Calculated properties

We ran DFT-PBE on the Al₂Mg (100) surface (space group Cmcm) (slab thickness = 8.3 Å) and found that its E_surf is 0.84 J/m2. When the Zn₃SSe₂ (100) surface (space group Cmc2₁) (slab thickness = 5.9 Å) is calculated with DFT-PBEsol, the E_surf is 0.42 J/m2. We ran r2SCAN+D3(BJ) on the monoclinic silver(I) telluride (001) surface (slab thickness = 15.5 Å) (remark: doubtful: it includes the strain energy of another functional's geometry) and found that its E_surf is 0.61 J/m2. We ran DFT (r2SCAN) on the GaInPSb (112̄0) surface (space group P3m1) (slab thickness = 6.4 Å) (remark: doubtful: it includes the strain energy of another functional's geometry) and found that its E_surf is 0.35 J/m2. When the rock-salt lead(II) selenide (001) surface (slab thickness = 12.4 Å) is calculated with WC (remark: doubtful: it includes the strain energy of another functional's geometry), the E_surf is 0.22 J/m2. We ran PET-MAD-S 1.6 (machine-learned potential) on the VTiSi₄ (110) surface (space group F222) (slab thickness = 4.1 Å) and found that its E_surf is 2.00 J/m2. When the fluorite-type lutetium dihydride (111) surface (space group Fm3̄m) (slab thickness = 14.5 Å) is calculated with r2SCAN+D3(BJ) (remark: doubtful: it includes the strain energy of another functional's geometry), the E_surf is 1.14 J/m2. We ran MACE-MPA-0 (machine-learned potential) on the (110) surface of orthorhombic tridymite (SiO2) (space group C2221) (13.1 Å film) and found that its E_surf is 1.70 J/m2. In experiments on SiO2 (amorphous), the mean surface energy is 0.259 J/m² (296 K, surface enthalpy, dried precipitated silica gel, heat of solution calorimetry).